| crystal | space group | case | functional | remark | result |
|---|---|---|---|---|---|
| the transition state of the gas-phase protolysis Nb(CH3)3Cl2 + HCl → Nb(CH3)2Cl3 + CH4 | - | singlet path | ωB97X-D3(BJ) | - | Nb-C distance (breaking bond) 2.31 Å; bond order (Mayer) of the Nb–C bond undergoing cleavage 0.81; H-Cl distance (breaking bond) 1.47 Å; bond order (Mayer) of the H–Cl bond undergoing cleavage 0.58; r(Nb–Cl) for the bond being formed 2.82 Å; Mayer bond order of the forming Nb-Cl bond 0.41 |
| magnesium on the zinc site with added hydrogen near the interface of a-HfO2 on a-InGaZn4O7 | - | 2.3 Å into the amorphous InGaZn4O7 from interface 1 | DFT-HSE06 | one site in one model; not checked against measurements | reaction energy of passivation with H2 as the atomic reservoir, E_F at midgap of amorphous InGaZn4O7 (negative if exothermic) -2.05 eV |
| unpassivated silicon (100) in the p(2×2) tilted-dimer structure | - | O atom (in Cl2MoO; bonded to Mo, and to Si of the surface) of reacted MoOCl4 (split into Cl2MoO (on Si) and 2 × Cl (on Si)), coverage 0.85 per nm² | r2SCAN on r2SCAN+rVV10 geometries | other products may be lower | Bader charge on O in the ground state -1.26 e |
| wurtzite gallium nitride | P63mc, no. 186 | (H_i–Vac_Ga) defect complex, charge 0, spin 1, about Cs symmetry, nucleus: Ga with 4 N at 1.93 to 1.95 Å, 1.93 Å from the atom with the most spin, mean of 2 alike, the lower in isotropic coupling's size of 2 such | PBEsol on HSE06 geometries | the isotropic part lacks core polarization | ⁶⁹Ga isotropic hyperfine coupling -40.4 MHz; Ga-69 dipolar hyperfine constant A_dip (A∥ = A_iso + 2A_dip) 0.86 MHz |
| gaseous FeI2(CO) | - | name: carbonyldiiodoiron | ωB97X-D3(BJ) | - | center–ligand internuclear distance R(Fe–I) 2.480 Å; Fe–C interatomic distance 2.138 Å; smallest angle subtended at iron by its carbon and iodine neighbours 104 degrees; maximum C-Fe-I angle 105 degrees; iodine–iron–iodine angle 151 degrees |
| clean (10-10) surface of AlN | - | C atom (bonded to 3 H and C; one of 2 alike) of intact adsorbed iPrOH, coverage 1.08 per nm² | PBEsol ΔSCF on r2SCAN+rVV10 geometries | its lab check passed, but had no case like this; at best metastable, as a reacted form is lower | C 1s core-level binding energy (CLBE, from the surface's pre-adsorption vacuum level, aligned to one measured peak) 290.50 eV |
| TeH + Br⁺ dissociation channel of isolated TeHBr⁺ | - | - | ωB97M-V//ωB97X-D3(BJ) | not checked against measurements | dissociation energy D_0 4.88 eV |
| HCHO adsorbate on Ru(10-11) | - | - | RPBE//rev-vdW-DF2 | the same calculation in rev-vdW-DF2 missed its lab check on binding energies | harmonic Gibbs free energy of adsorption at 10 Pa and 200 °C 0.23 eV; harmonic Gibbs free energy of adsorption at 10 Pa and 300 °C 0.50 eV; harmonic Gibbs free energy of adsorption at 10 Pa and 400 °C 0.76 eV |
| amorphous In-Ga-Zn oxide (In:Ga:Zn = 10:1:1) | - | O atom (of those within 4 Å) whose 1s level changes most at an O vacancy holding one H (charge +1) | r2SCAN ΔSCF | not checked against measurements; a learned potential made the glass | 1σ spread of the O 1s core-level binding-energy shift over 12 sites 0.34 eV |
| non-crystalline In–Ga–Zn oxide with [In]:[Ga]:[Zn] = 1:3:2 | - | O atom (bonded to 3 Ga at 1.82 to 2.03 Å), defect-free, quenched sample 7 | HSE06 on r2SCAN geometries | such values missed their lab check; a learned potential made the glass | ¹⁷O NMR quadrupolar coupling parameter C_Q 5.70 MHz |
| amorphous TiO2 surface with an OH density of 4.1 nm⁻² | - | reaction Ru(tmm)(CO)3 → Ru(tmm)(CO)2* + CO (Ru(tmm)(CO)3 = tricarbonyl(trimethylenemethane)ruthenium) at a full inhibitor layer of butylphosphonic acid (bound by BuPO3H2 + OH* → PC4H10O3* + H2O; 3.4 per nm²), less one molecule per cell,, 1.46 nm² cell, gas at 10 Pa | transition-state theory on optB88-vdW//r2SCAN+rVV10 | not checked against measurements; a lower path may exist; no saddle was found; one patch of a glass that a learned potential made; the products lie above the transition state; the reference layer relaxed to a lower form; with estimated vibrations | log10(net TOF / s⁻¹) at 150 °C, without competing reactions -23.3; log10(net TOF / s⁻¹) at 250 °C, without competing reactions -18.9; log10(net TOF / s⁻¹) at 350 °C, without competing reactions -15.9 |
| non-crystalline In–Ga–Zn oxide with [In]:[Ga]:[Zn] = 4:1:1 | - | O atom (neighbours Ga at 1.90 Å (which has 5 O), In at 2.12 Å (6 O), In at 2.22 Å (6 O), Zn at 2.27 Å (5 O)), defect-free, quenched sample 4, rearranged to a lower form, 1 eV broadening, energy scale calibrated to ZnO's measured peak | r2SCAN with a full core hole | such values missed their lab check; a learned potential made the glass | photon energy at which the O K-edge absorption cross section first reaches 0.25 Mb 531.94 eV; intensity-weighted mean energy of the O K-edge absorption (528–548 eV) 538.23 eV; O K-edge XAS peak position (1st of 2 peaks) 534.2 eV; O K-edge photoabsorption peak location (no. 2 of 2) 539.4 eV |
| amorphous HfO2 with 6.7 OH per nm², after replacing 3.3 OH per nm² by Cl | - | 1.20 nm² cell | rev-vdW-DF2//r2SCAN+rVV10 | a rebuilt layer, which a real surface needn't reach; one patch of a glass that a learned potential made | change in vacuum level on surface modification, aligned to the potential in the slab interior 1.37 eV |
| borosilicate glass with four B for every 15 Si, containing one interstitial Al atom | - | charge 0, mean over cells' lowest sites | DD-PBE0 on r2SCAN geometries | not checked against measurements; the glass is a bond-switching model | dissolution energy with respect to a free Al atom -1.09 eV |
| [Au(NH3)3(H2O)]3+ (solvent: water) | - | square planar, singlet | ωB97M-V/SMD//B3LYP-D4 with no outer waters | - | IAO charge on Au 1.45 e; IAO group charge q(NH₃), mean per ammine ligand 0.43 e; intrinsic atomic orbital (IAO) charge of the aqua ligand 0.27 e; q_IAO(most positive H) 0.473 e |
| gas-phase dissociation ZnMe(StBu)⁺ → ZnMe⁺ + StBu | - | - | ωB97M-V//ωB97X-D3(BJ) | not checked against measurements | dissociation energy D_0 2.46 eV |
| initially bare amorphous InGaZnO4 slab with 6.0 O/nm² removed and 2 F added in place of each | - | removal of one surface atom as ZnF2(g), 1.16 nm² cell | r2SCAN+rVV10 | not checked against measurements; an upper bound; one patch of a glass that a learned potential made | E_removal (easiest site found, any ligands from the surface) 3.65 eV |
| bare Au(111) | - | ordered monolayer of the thiol C2H6S (R-SH → RS* + ½ H2, R = ethyl), 5.49 molecules per nm², 2 per cell | rev-vdW-DF2 | not checked against measurements; without the herringbone reconstruction | WF of the uncoated surface 5.48 eV |
| 2H-molybdenum disulfide | - | Ru_i center | r2SCAN+rVV10 | the spin is unsure; a lower state may be missing | number of unpaired electrons in the +2 charge state 0.0; number of unpaired electrons in the -1 charge state 1; number of unpaired electrons in the -2 charge state 0.0; m_loc(Ru), q = -1, PAW-sphere projection 0.36 μB |
| amorphous Ta2O5 surface with an OH density of 4.7 nm⁻² | - | reaction O-H* + Ta(NMe2)5 → O-Ta(NMe2)4* + HNMe2 (first ligand exchange), 1.27 nm² cell | HSE06-D3(BJ)//r2SCAN+rVV10 | r2SCAN+rVV10 missed its lab check on barriers; no saddle was found; one patch of a glass that a learned potential made; the barrier from the intact adsorbed state is unknown | overall energy barrier including desorption (largest rise from any state to a later one) 0.86 eV |
| hexagonal Os (osmium) | P63/mmc, no. 194 | free-standing [10-10] NW (diameter 0.55 nm), 8 atoms per repeat, 300 K, current along the wire | PBEsol + non-self-consistent spin-orbit coupling on rescaled r2SCAN geometries | not checked against measurements; functionals differ widely on its moments; its moments gain little, and may vanish with more k-points | ballistic-limit conductance (chemical potential shift Δμ = -0.2 eV) 2.31 G₀; ballistic-limit conductance (chemical potential shift Δμ = -0.1 eV) 3.13 G₀; ballistic-limit conductance (chemical potential shift Δμ = +0.1 eV) 4.81 G₀; ballistic-limit conductance (chemical potential shift Δμ = +0.2 eV) 4.14 G₀ |
| CO2 adsorbed on Pt(111) | - | - | rev-vdW-DF2 | this method missed its lab check on binding energies | harmonic Gibbs free energy of adsorption at 10 Pa and 200 °C 0.77 eV; harmonic Gibbs free energy of adsorption at 10 Pa and 300 °C 0.96 eV; harmonic Gibbs free energy of adsorption at 10 Pa and 400 °C 1.15 eV |
| amorphous SiO2 with 4.1 Si-CH3 per nm² | - | surface O atom (bonded to 2 Si, and to Al of the adsorbate; 1.5 Å below the adsorbate-free surface's top heavy atom) beside intact adsorbed AlMe3, coverage 0.69 per nm² | HSE06 ΔSCF on r2SCAN+rVV10 geometries | its lab check passed, but had no case like this; one small patch, and a learned potential made the glass; at best metastable, as a reacted form is lower | O 1s core-level binding energy (CLBE, from the surface's pre-adsorption vacuum level, aligned to one measured peak) 537.80 eV; O 1s binding energy shift relative to the substrate peak 0.52 eV |
| the gas-phase dissociation GaMe(NH3) → GaMe + NH3 | - | - | r2SCAN-D4//ωB97X-D3(BJ) | not checked against measurements | 0 K bond dissociation energy 0.36 eV |
| PtAl | P213 | free-standing 1.69 nm thick (111) film, 24 atomic layers, unlike faces with the top one Pt-terminated and cut 0.87 Å above the next Al layer | DFT-r2SCAN | not checked against measurements | formation energy per atom relative to the parent bulk crystal at 0 K 0.220 eV atom⁻¹; excess energy normalized by the nominal surface area at 0 K 2.05 J m-2 |
| the gas-phase ion-pair formation e⁻ + CF3OCF=CF2 → CF3O⁻ + C2F3⁺ + e⁻ | - | parent molecule: perfluoro(methyl vinyl ether) | CCSD(T)//ωB97X-D3(BJ) | not checked against measurements; a ground state's spin is unsure | 0 K thermochemical threshold energy 10.43 eV |
| Al/Ti co-doped Hf0.5Zr0.5O2 (12.5/6.25 cat.%, antipolar o-phase, Pbca) with 3.12% of its O sites vacant for charge balance | - | stress-free, one quasi-random Hf13Zr13Al4Ti2O62 cell | r2SCAN+rVV10 | not checked against measurements; a more distorted form of the stress-free polar phase is lower | relative energy with respect to the ferroelectric Pca2_1 phase 12.0 meV per formula unit |
| decomposition of adsorbed Al(CH3)2Cl to adsorbed Al(CH3)Cl and adsorbed CH3 on the Ni(111) surface | - | - | harmonic transition-state theory on RPBE//rev-vdW-DF2 | a bond is so stretched that an adsorbate may be little more than its pieces; a pose with a barely broken bond is lower; it probably has a faster way to split | log10(k_f/s⁻¹) at 200 °C 12.3; log10(k_f/s⁻¹) at 300 °C 12.2; log10(k_f/s⁻¹) at 400 °C 12.2 |
| bare (110) face of molybdenum | - | tricarbonyl(trimethylenemethane)ruthenium adsorbed on a full inhibitor layer of aniline (bound by aniline → C6H6N* + ½ H2; 2.6 per nm²), less one molecule per cell,, 1.54 nm² cell | transition-state theory on rev-vdW-DF2//r2SCAN+rVV10 | not checked against measurements; the adsorbed molecule has taken so much charge that it has all but reacted; with estimated vibrations | molecular desorption activation energy from the local Arrhenius slope at 250 °C 4.92 eV; log10 of the molecular desorption rate constant in s⁻¹ at 150 °C -38.8; log10 of the molecular desorption rate constant in s⁻¹ at 250 °C -27.6; log10 of the molecular desorption rate constant in s⁻¹ at 350 °C -20.0 |
| polar orthorhombic (Pca21) HfO2 with Gd on 6.25% of the cation sites and Nb on 6.25% of the cation sites | - | stress-free, one quasi-random Hf28Gd2Nb2O64 cell, uniform polarization reversal through the tetragonal structure | DFT (LDA) | not checked against measurements | total energy change on polarization reversal with the dopant configuration frozen -3.5 meV per formula unit; half the switched polarization along c 56.4 μC/cm2 |
| P21/c-phase ZrO2 with 12.5% Ce on cation sites, the dopants filling adjacent cation planes in turn, with the plane normal along the polar phase's b axis | - | stress-free, Zr28Ce4O64 cell | HSE06 on r2SCAN+rVV10 geometries | not checked against measurements | HOMO energy relative to the polar Pca2_1 phase, anion-aligned -0.03 eV; CBM relative to the polar Pca21 phase's CBM, anion-aligned 0.04 eV |
| indium zinc oxide (amorphous, 1 In per 1 Zn) | - | Zn atom (neighbours O at 1.93, 1.93 and 1.93 Å; nearest metal In at 2.95 Å; 1.82 Å from the defect) at an O vacancy (charge +1; the missing O was bonded to 3 In and 1 Zn; nearest metals Zn at 1.8 Å, In at 2.1 Å, In at 2.1 Å, In at 2.9 Å and In at 3.1 Å) | LAK on r2SCAN geometries | a learned potential made the glass; it may ionize in a larger cell; this form is never the stable one in HSE06 | site-projected s spin magnetisation (PAW sphere) 0.032 electrons; p-orbital spin population in the atom's PAW sphere 0.043 electrons; on-site d spin population (PAW sphere) 0.011 electrons |